Calculated properties

Cd2MgS2Te in P3m1, neutral Cd vacancy defect (next to 4 S), periodic cell with 24 atoms by DFT-HSE06 => calculated width of the largest electronic gap close to E_F 1.872 eV, calculated HOMO-LUMO gap 0.000 eV
ordered Mg0.25Cd0.75S0.75Se0.25 in Pm by DFT-r2SCAN => lattice parameter a 6.773 Å, b 4.169 Å, c-axis lattice parameter 7.225 Å
(001) MoRhTi3 surface in Cmcm, 6.6 Å thick film by HSE12s => calculated VBM–CBM gap 0.0 eV
(0001) Ca2RuZn6 surface in P-3m1, 17.4 Å thick film by PET-OMAD-S (machine-learned potential) => surface energy γ 0.9 J/m^2
CrSe6Ta2 in C2/m, 2D slab, 2L by DFT (LDA) => total magnetic moment per atom 0.3 μB/atom
(010) La2RhSn4 surface in Amm2, 11.5 Å thick film by DFT-r2SCAN => E_vac − E_F 3.7 eV
(010) CuGa3In surface in P21/m, 5.8 Å thick film by HSEsol => electronic DOS in a window of about ±0.2 eV centered on the Fermi energy 0.320 states/eV per atom
RhPtGa4 in P4/mmm, Pb substituting for Ga, 1 in 16 by DFT (LDA) (remark: doubtful: it includes the strain energy of another functional's geometry) => substitution energy 1.2 eV
(11-20) BrCsO3 surface in R3m, 6.4 Å thick film by r²SCAN+D4 => ionization potential 6.7 eV
GeHf2O8Ti in Cmmm, Si atom occupying a Ge lattice site, substitution level 1/4 by DFT-HSE06 => calculated width of the largest electronic gap close to E_F 3.422 eV, calculated HOMO-LUMO gap 3.422 eV
copper(II) orthovanadate in P21/c by HISS (remark: not the ground state; doubtful) => calculated width of the largest electronic gap close to E_F 3.570 eV; vs experiment: Cu3V2O8 (phase not stated): band gap 2.28 eV (hydrothermal sample, PVP-assisted)
Al4Ba2Ga3Zn in C222 by DFT-PBEsol => electronic DOS in a window of about ±0.4 eV centered on the Fermi energy 0.298 states/eV per atom
K2Se4SnTh in P2/m, neutral Th-on-K antisite defect (site 2 of 2), relative to the pure elements, supercell of 32 atoms by DFT-HSE06 (remark: doubtful: it includes the strain energy of another functional's geometry) => energy of formation 2.5 eV
Ti5ZnAl2 in C2/m, Sn substituting for Al, 1 in 8 by DFT-r2SCAN => electronic DOS in a window of about ±0.4 eV centered on the Fermi energy 0.954 states/eV per atom
Ge3Pb in I-42d by DFT-r2SCAN => average volume per atom 27 Å3/atom
ordered BiSbAs0.5P1.5 in Cm by DFT-HSE06 (remark: doubtful: it includes the strain energy of another functional's geometry) => mixing enthalpy with respect to Pm BiSbAs2 and Pm BiSbP2 -0.124 meV/atom